Calculated properties

Formula & Symmetry & Theory & Result \\
\hline
CoCrIrMo & Pmmm & r2SCAN with spin–orbit coupling & magnetic anisotropy constant 11.3 MJ/m³; magnetic anisotropy energy 1.9 meV per magnetic atom; spin magnetisation 0.13 T \\
AlFe$_{2}$GaIr$_{2}$Zr$_{2}$ & P$\bar{4}$m2 & r2SCAN with spin–orbit coupling & magnetic anisotropy constant -3.42 MJ/m³; magnetic anisotropy energy -1.3 meV per magnetic atom \\